First-principles data

We ran HSE on monoclinic Ba4AsTe2Cl in No. 10 and found that its calculated minimum direct energy gap is 1.24 eV, its calculated band gap with SOC is 1.09 eV and its calculated SOC-corrected minimum direct gap is 1.09 eV.

When cubic EuSc2O4 in No. 227 is calculated with HSE, the calculated minimum direct energy gap is 1.82 eV.

When CaFePoO6 in P-31c is calculated with HSE, the calculated minimum direct energy gap is 2.00 eV and the calculated band gap with SOC is 1.87 eV.

When triclinic TlOsCl5 in No. 2 is calculated with r2SCAN+rVV10, the calculated minimum direct energy gap is 0.47 eV and the calculated band gap with SOC is 0.24 eV.

We ran HSE on monoclinic Tl3BS4 in No. 5 and found that its calculated minimum direct energy gap is 2.28 eV, its calculated band gap with SOC is 1.78 eV and its calculated SOC-corrected minimum direct gap is 1.97 eV.

We ran HSE on Na3Tl2NiO6 in C2/m and found that its calculated minimum direct energy gap is 2.20 eV and its calculated band gap with SOC is 2.11 eV.

When monoclinic RbNaYF5 in No. 15 is calculated with HSE, the calculated minimum direct energy gap is 8.41 eV and the calculated band gap with SOC is 8.40 eV.

When NiAs-type MnTe is calculated with GW (G₀W₀@r2SCAN), the calculated minimum direct energy gap is 1.93 eV, the calculated band gap with SOC is 0.98 eV, the renormalisation factor Z at the valence-band maximum is 0.73 and the Z(CBM) is 0.74. In the lab, MnTe (P63/mmc) shows a smallest direct gap of 1.3 eV (NiAs type, approximate) and an optical gap of 1.3 eV (NiAs type, bulk, p-d transition).

When trigonal Na2RaCoV2O8 in No. 147 is calculated with HSE, the calculated minimum direct energy gap is 3.98 eV and the calculated band gap with SOC is 3.72 eV.

We ran HSE on triclinic C13H16N4O3 in No. 2 and found that its calculated minimum direct energy gap is 4.83 eV and its calculated band gap with SOC is 4.77 eV.

When monoclinic C8H17B10NO in No. 4 is calculated with HSE, the calculated minimum direct energy gap is 5.39 eV and the calculated band gap with SOC is 5.37 eV.

We ran HSE on Re2O5(SO4)2 in Pbcm and found that its calculated minimum direct energy gap is 3.69 eV, its calculated band gap with SOC is 3.58 eV and its calculated SOC-corrected minimum direct gap is 3.58 eV.

We ran HSE on triclinic Ca2CrTa2O8 in No. 2 and found that its calculated minimum direct energy gap is 3.55 eV and its calculated band gap with SOC is 3.51 eV.

We ran r2SCAN+U on monoclinic CdIn2UCl8 in No. 10 and found that its calculated minimum direct energy gap is 1.09 eV and its calculated band gap with SOC is 1.11 eV.

When monoclinic Na2Ga2O3 in No. 12 is calculated with HSE, the calculated minimum direct energy gap is 3.74 eV and the calculated band gap with SOC is 3.70 eV.

When monoclinic RbKMnSe2S in No. 12 is calculated with HSE, the calculated minimum direct energy gap is 1.03 eV.